With r²SCANh, we obtain for LiAg7Rh8S16 [Cm] a total magnetic moment per atom of 0.0 μB per atom.
With r²SCAN, we obtain for HfTi2C3 [Immm, No. 71] a V/N of 11 A^3/atom.
Calculations on Ni3Zn(213) [I4/mmm, No. 139] with r²SCAN yield a work function Φ of 4.6 eV.
Calculations on FeB-type HfB [Pnma] with r²SCAN yield an elongation ratio of the Wulff shape of 1.06, an equilibrium crystal shape (ECS) flatness of 1.06, a largest {hkl} Wulff area fraction of 20 %, an area-weighted mean surface energy from the Wulff construction of 2.72 J/m^2, a formation energy E_f of 5 nm NPs of -0.513 eV per atom and a Wulff shape sphericity Ψ of 0.95.
With a search for surface states (r²SCAN+rVV10), we obtain for HgZn2Te2S [Cmc21, No. 36] (remark: may differ on a face or cut of like energy) a theoretical in-gap extent of unoccupied surface states below the bulk CBM of 0.00 eV, a theoretical energy by which filled surface states extend into the bandgap of 0.00 eV and a theoretical part of the energy gap Eg taken up by surface states of 0.00 eV.
With HSE, we obtain for MgRuO4 [P2/c, No. 13] a theoretical band gap Eg of 1.4 eV.
With r²SCAN, we obtain for the (103) surface of famatinite-type InGa3P4 [I-42m] a surface energy γ of 1.0 J/m^2.
Calculations on La3CuO(010) [Cmcm, No. 63] with r²SCAN yield a surface energy γ of 0.6 J/m^2.
As measured, Cu2CdGeS4 (orthorhombic, Pmn21) has a band gap of 2.05 eV. Calculations on stannite copper cadmium germanium sulfide with HSE yield a theoretical Eg (direct) of 1.63 eV and a theoretical electronic band gap Eg with SOC included of 1.63 eV.
Calculations on Bi2O2(SO3) [P1, No. 1] with HSE yield a V/N of 15 A^3/atom.
With r²SCAN+rVV10, we obtain for Sr3Sn4Sb [I4/mcm] a V/N of 31 A^3/atom.
Calculations on YAlSi(110) [I41md, No. 109] with r²SCAN+rVV10 yield a work function Φ of 4.0 eV.
Calculations on Gd11YAl20O48(011) [F222, No. 22] with r²SCAN yield a surface energy γ of 1.7 J/m^2.
With r²SCAN+rVV10, against HSE06's band edges, we obtain for the point defect Sn(As) in ordered InSb0.5As0.5 [P-4m2, No. 115] a defect acceptor level above the valence band edge of 0.05 eV and a distance of the deepest charge transition level from the closer band edge of 0.05 eV.
Calculations on the point defect Cr(Si) in zinc-blende Ge0.5Si0.5 with the study of a defect (r²SCAN, against HSE06's band edges) yield a defect formation energy at mid-gap under the most favorable growth conditions of 2.72 eV.
With HSE, we obtain for PrLu8Y7O16(O2)8 [Cm] (remark: 4f levels left out) a theoretical electronic band gap Eg with SOC included of 5.69 eV.